Computed values

crystal  space group  case  method  result
BiTe2Br4  P-1  -  HSE  calculated band gap Eg 1.42 eV
tetragonal Ta6Zn17  P4/mmm, #123  no spin  r²SCAN  calculated density 10.47 g/cm3; cohesive energy 3.18 eV/atom; total DOS at the Fermi energy 0.307 per eV per atom
rhombohedral Ba3Bi2Te2S4  R-3m, #166  -  r2SCAN+rVV10  ΔEf -1.47 eV/atom
rhombohedral Tl3Sb2Te4I  R-3m, #166  -  r2SCAN+rVV10  magnetization M 0.00 Bohr magnetons per atom
triclinic Li3Fe3Te2O12  P1, #1  -  r²SCAN  calculated density 5.21 g/cm3; energy above the convex hull of competing phases 23 meV/atom; cohesive energy 4.47 eV/atom
trigonal La2BiH3  P-3m1, #164  -  r²SCAN  magnetization M 0.00 Bohr magnetons per atom
Mg2OsN4  I-42d  -  r²SCAN  calculated band gap Eg 1.20 eV
orthorhombic NaAuIn2  Cmcm, #63  -  r²SCAN  cell volume per atom 23.1 Å^3/atom